At the r2SCAN level, the (101) surface of SrIn4 (I4/mmm) (ending in half a plane of Sr over In) shows a tensile surface stress averaged over directions of 0.8 N/m. At the HSE06 level, the Ba2Cd(HPO4)2(H2PO4)2(100) surface (P21/c, no. 14) (outermost layer HO (out of HO2), subsurface H, a half-occupied layer of O, a half-occupied layer of O, P, O (out of HO2) and H, from the bulk band edges) shows an electron affinity of 2.06 eV. According to r²SCAN with HSE06 band edges, the H interstitial (H(i)) in sulvanite-type Cu3VSe4 (in the growth environment that most promotes this defect) has a formation energy with Fermi level in mid gap of 2.00 eV. At the r2SCAN level, a single manganese impurity atom in Zr-Co-Ga compound ZrCoGa (P-62m, no. 189) (remark: it replaces Ga; with a chemical potential of -0.96 eV for the replaced atom) shows a heat of solution from its element of 0.27 eV. At the r²SCAN with HSE06 band edges level, Sc vacancy in BiScO4 (Cmmm) shows a unpaired electrons (charge +3) of 0.00, a unpaired electrons (charge +2) of 1, a unpaired electrons (charge +1) of 0.00 and a unpaired electrons (charge -3) of 0.00. According to r²SCAN with HSE06 band edges, an O monovacancy (V(O)) in YBO2Se (Cmc21, no. 36) (Wyckoff site 4a, (x, y, z) = (0, 0.03, 0.08), atomic chemical potentials minimizing the defect formation energy) has a formation energy with Fermi level in mid gap of 1.40 eV. At the HSE06 level, Tb on Ag's site in AgMg2InSe4 (Cm) (remark: further charges may be stable; 4f levels left out) shows a transition level above valence band (+2/+1) of 1.05 eV, a transition level below conduction band (+2/+1) of 0.11 eV, a transition level above valence band (+1/0) of 1.13 eV and a transition level below conduction band (+1/0) of 0.03 eV. At the r²SCAN+rVV10 level, the (001) surface of BaCaGeS4 (P21/m) (ending in Ba over S, from the bulk band edges) shows an electron affinity of 0.78 eV.